Computed values

Calculations on a Zn atom (with a share of the trapped electrons; neighbours O at 1.92, 1.92 and 2.33 Å; nearest metal Zn at 2.45 Å; 4.58 Å from the defect) at interstitial H (charge -1; as a hydroxyl; nearest metals Zn at 2.4 Å, Ga at 2.4 Å, Zn at 2.5 Å, Zn at 2.6 Å and Ga at 2.6 Å) in a-In–Ga–Zn–O with cation ratio In:Ga:Zn = 1:3:6 with DFT-r2SCAN (remark: a learned potential made the glass; metals trap two of the electrons, and in HSE06 such forms are almost never as stable as charge +1; includes a lasting rearrangement of the glass) yield a gain of s electrons in the atom's sphere (relative to the same atom without the defect) of 0.08. Calculations on an In atom (with a share of the trapped electrons; neighbours O at 2.15, 2.18, 2.19 and 2.32 Å; nearest metal In at 2.88 Å; 2.01 Å from the defect) at an O vacancy (charge 0; the missing O was bonded to 3 In; nearest metals In at 1.8 Å, In at 2.0 Å, In at 2.6 Å, In at 3.5 Å and In at 3.8 Å) in non-crystalline In2O3 with DFT-r2SCAN (remark: a learned potential made the glass; the structure isn't a minimum in HSE06) yield a gain of s electrons in the atom's sphere (relative to the same atom without the defect) of 0.09.